DFT results

## monoclinic HfO2 (space group P21/c, No. 14), N substitutional on O (NO), at the O site with 3 Hf neighbors (average distance 2.08 Å), spin moment 0 μB in the +1 charge state and 1 μB in the 0 charge state
HISS results
remark: one charge is never the lowest (negative U)
offset ΔQ of the potential energy curve minima for charge states +1 and 0: 6.09 amu^½ Å
largest single-atom relaxation between charge states +1 and 0: 0.85 Å